the gas-phase dissociative ionization e⁻ + IrMeCl → IrCl⁺ + CH3 + 2 e⁻ was studied in r2SCAN-D4//ωB97X-D3(BJ) (remark: not checked against measurements; a ground state's spin is unsure), where its reaction threshold energy from thermochemistry at 0 K equals 11.68 eV.

Within r2SCAN+rVV10, the reaction SiMe3(NMe2) → SiMe3* + NMe2* (SiMe3(NMe2) = (dimethylamino)trimethylsilane) on Mo native oxide, modeled as a-MoO3 with 4.1 OH/nm² (A = 1.46 nm² per cell) (remark: one patch of a glass that a learned potential made) is found to have a d_TS(Si–O) of the bond formed in the reaction of 1.87 Å, a d_TS(N–Mo) of the bond formed in the reaction of 2.18 Å, a Si–N separation at the saddle point for the bond that breaks of 2.11 Å and a lower bound for the imaginary normal-mode frequency of the first-order saddle point of 78 cm⁻¹.

the electron-induced ion-pair dissociation of gaseous GaCl2(OSiH3) into the GaCl2⁻ anion and a rearranged SiH3O⁺ cation was studied in ωB97M-V//ωB97X-D3(BJ) (remark: not checked against measurements), where its reaction threshold energy from thermochemistry at 0 K equals 7.36 eV.

Hg_{Si} in zinc-blende SiGe (ordered alloy, ground-state structure in each charge state) was studied in DD-r2SCAN (remark: not checked against measurements), where its relaxation volume in charge state -2 with the Fermi level at the valence band maximum equals 11.3 Å3, its defect relaxation volume in charge state -2 at E_F = E_CBM equals 16.6 Å3, its strain derivative of the defect formation energy, dE_f/dε, for biaxial tension in the (001) plane, q = -2, E_F at the VBM equals -79 meV/% and its linear coefficient of E_f(ε) for uniaxial stress in the [110] direction, ε > 0 in tension, charge state -2, ε_F at the VBM equals -38 meV/%.

An In atom (bonded to 6 O at 2.10 to 2.28 Å) in amorphous In-Ga-Zn oxide (In:Ga:Zn = 4:1:1) (defect-free, quenched sample 4) was studied in DFT-r2SCAN (remark: such values missed their lab check, which had only other elements; a learned potential made the glass), where its ¹¹⁵In NQCC (C_Q) equals -192 MHz and its electric field gradient asymmetry parameter equals 0.66.

Within HSE06 on r2SCAN geometries, a Ga atom (bonded to 5 O at 1.83 to 2.09 Å) in amorphous In-Ga-O with In:Ga = 2:1 (quenched, defect-free, sample ID 1) (remark: such values missed their lab check; a learned potential made the glass) is found to have a ⁷¹Ga NMR quadrupolar coupling parameter C_Q of -25.8 MHz.

an intermediate in the gas-phase exchange of ligands between TiF4 and BH3 to give TiHF3 and BH2F (total spin 0, having both the existing and the new bonds) was studied in PW6B95-D3(BJ)//ωB97X-D3(BJ) (remark: not checked against measurements), where its enthalpy minus the summed enthalpies of the isolated reactants, all at 298 K equals -49.2 kJ/mol.

ZrO2 (monoclinic, P21/c) with an overall La cation-site occupancy of 6.25%, a compensating O-site vacancy fraction of 1.56% and dopants filling in sequence consecutive cation planes parallel to the polar phase's ac plane (no external stress, supercell composition Zr30La2O63) was studied in DFT-PBEsol, where its mean static k value at fixed strain equals 21.5, its smallest principal component of the clamped static dielectric tensor equals 17.9, its intermediate principal component of the static permittivity tensor (clamped) equals 22.7 and its largest principal static dielectric constant at fixed strain equals 24.1.